hexagonal tantalum nitride TaN (#189), interstitial Ir (Ir_i) diffusion | DFT (r2SCAN) (remark: not checked against measurements) | activation energy for migration in the [001] direction 3.12 eV | upper bound on the 3D migration barrier 3.96 eV
tetragonal tungsten silicide WSi2 (#139), V_WV_Si | DFT-PBEsol (remark: the same calculation in r2SCAN missed its lab check on diffusion in compounds; a lower path may exist) | activation energy for migration within the ab plane 3.99 eV | Em (⊥ c) from the lowest metastable minimum on the path 3.81 eV | Em along c 5.46 eV